Simulation summary

Within rev-vdW-DF2, an Au dopant on a Ru site (Au_Ru) in RuRh2Ga3 (P-3m1, #164) (25% Au doping) is found to have an electronic DOS in a window of about ±0.4 eV centered on the Fermi energy of 0.340 states/eV per atom.

A Te dopant on a S site (Te_S) (next to 1 Ag, 2 In and 1 Sn) in AgIn3Sn2S8 (R3m, #160) (site fraction 1/16) was studied in DFT (LDA), where its electronic DOS in a window of about ±0.4 eV centered on the Fermi energy equals 0.117 states/eV per atom.